compound; space group; system; method; ionization potential [eV]
trigonal Nb2LuRb3O8; P-3m1; (0001) facet; DFT (r2SCAN); 6.4
orthorhombic In2Zn3Mg3N2S6; Pca21; (010) facet; DFT (r2SCAN); 6.7
antiperovskite Mg3PN; -; (110) facet; DFT (r2SCAN); 3.2
Sr2BeSi2O7; P-421m; (201) surface; DFT (r2SCAN); 5.7
orthorhombic ZnCdOS; Pca21; (010) facet; DFT (r2SCAN); 6.0